Calculated properties

Within r2SCAN, the (112) surface of scheelite-type YVO4 (space group I41/a) (ending in O over O) is found to have a surface relaxation Δz of the outer O atoms (relative to the slab center, outward positive) of -0.08 Å. a CsCl-type TlYb(100) slab (terminated by Yb over Tl and, on the other side, terminated by Tl over Yb) was studied in r2SCAN, where its average surface energy equals 0.96 J m-2 and its mean direction-averaged surface stress (tensile positive) equals 0.3 N/m. Within r2SCAN with HSE06 band edges, Nd substituting for Lu in TaLuO4 (space group I4_1/a, no. 88) (growth conditions giving the lowest defect formation energy) (remark: further charges may be stable) is found to have a defect formation energy at mid-gap of 0.35 eV. Within r2SCAN with HSE06 band edges, Al substituting for Si in Li3NaSiO4 (space group I4_1/a, no. 88) (remark: further charges may be stable) is found to have a (0/1-) acceptor level above the valence band of 2.35 eV and a (0/1-) acceptor level below the conduction band of 4.12 eV. A H interstitial in rhombohedral In2O3 (growth conditions giving the lowest defect formation energy) was studied in r2SCAN with HSE06 band edges, where its defect formation energy at mid-gap equals -0.45 eV. A H interstitial in AlCuTeSe (space group Cc, no. 9) was studied in HSE06, where its (1+/1-) transition level above the valence band equals 0.68 eV and its (1+/1-) transition level below the conduction band equals 1.48 eV. Cl substituting for O in H-LaBO3 (reduced coordinates (0.83, 0.25, 0.88), position 2e) was studied in HSE06, where its (1+/0) donor level above the valence band equals 4.59 eV, its (1+/0) donor level below the conduction band equals 1.66 eV, its (0/1-) acceptor level above the valence band equals 4.62 eV and its (0/1-) acceptor level below the conduction band equals 1.64 eV. a C15 Fe2Zr(110) slab (space group Fd-3m, no. 227) (terminated by a half-occupied layer of Fe over ZrFe) was studied in r2SCAN, where its average surface energy equals 2.49 J m-2 and its mean direction-averaged surface stress (tensile positive) equals 1.5 N/m.